Calculated properties

Formula	System	Theory	Remark	Ionization energy of occupied level 9, counted from the highest, degenerate levels grouped [eV]	Ionization energy of occupied level 10, counted from the highest, degenerate levels grouped [eV]	Ionization energy of occupied level 11, counted from the highest, degenerate levels grouped [eV]	Ionization energy of occupied level 12, counted from the highest, degenerate levels grouped [eV]	Ionization energy of occupied level 13, counted from the highest, degenerate levels grouped [eV]
gaseous NF2Cl	name: chlorodifluoroamine	G0W0@ωB97X-D3(BJ)//ωB97X-D3(BJ)	not checked against measurements	20.5	24.8	29.2	38.7	41.1